We ran GGA-PBEsol on O4 Si1 Sn1 (space group C222_1) (remark: doubtful) and found that its formation enthalpy is -2.11 eV/atom. We ran DFT-LDA on B7 N8 Sc1 (space group Imm2) (remark: doubtful: it includes the strain energy of another functional's geometry) and found that its formation enthalpy is -1.01 eV/atom. We ran MACE-MPA-0 (machine-learned potential) on Ag2 Ge1 Pb1 Se4 (space group Ama2) (remark: without LO-TO splitting) and found that its highest optical phonon frequency at Γ is 237 cm^-1. We ran r2SCAN+rVV10 on B1 N2 Sc1 (space group R3m) (same cell size and shape as InBN2) and found that its calculated E_gap is 2.79 eV. When Mg1 O2 Zn1 (space group P3m1) (uniaxial strain ε = -1.5% along [11-20]) is calculated with rigid-ion Morse (force field), the strain energy per atom is 0.798 meV per atom and the longitudinal stress in uniaxial tension (+) or compression (−) is -1.454 GPa. When CuPt-ordered InGaSb2 is calculated with PET-OMAD-S (machine-learned potential), the G_VRH is 22.93 GPa, the isotropic Young's modulus in the Voigt–Reuss–Hill (VRH) scheme is 58.54 GPa, the relative energy E_rel (reference: P3m1 structure) is -3.93 meV per atom, the ν (Hill average) is 0.277, the Vickers hardness (empirical model) is 3.462 GPa and the vL (polycrystal) is 3.633 km/s. We ran GGA-PBEsol on Cd1 Mg1 O3 Zn1 (space group Cm) (P = 8 GPa) and found that its lattice constant a is 10.91 angstrom, its lattice parameter b is 3.258 angstrom, its c-axis length is 4.618 angstrom, its D_calc is 5.577 g/cm^3 and its mean nearest-neighbour (NN) spacing is 1.967 angstrom. We ran rVV10 on Bi1 Nb1 O6 Pb2 (space group Pmm2) and found that its formation enthalpy is -1.81 eV/atom. We ran GGA-PBEsol on Co7 Mn1 (space group P4/mmm) (+3% (001) biaxial strain) and found that its density of states N(E) averaged over approximately EF ± 0.2 eV is 1.251 states/eV per atom, its spin polarization near EF is -61.83 %, its largest atomic spin magnetic moment is 2.870 Bohr magnetons, its strain energy per atom is 9.744 meV per atom and its direction-averaged in-plane stress σip (positive for tension) is 5.386 GPa. When Bi1 Mg1 (space group P-6m2) (+1% (0001) biaxial strain) is calculated with DFT-LDA, the density of states N(E) averaged over approximately EF ± 0.2 eV is 0.507 states/eV per atom, the mean carrier speed at the Fermi energy is 10.15 10⁵ m/s, the strain energy per atom is 1.127 meV per atom and the direction-averaged in-plane stress σip (positive for tension) is 0.204 GPa. We ran DFT-LDA on NiCr2S4 (space group Fd-3m) (remark: doubtful: it includes the strain energy of another functional's geometry) and found that its formation enthalpy is -0.74 eV/atom. We ran MACE-MPA-0 (machine-learned potential) on As2 W1 (space group P6_3/mmc) and found that its compression modulus is 118 GPa.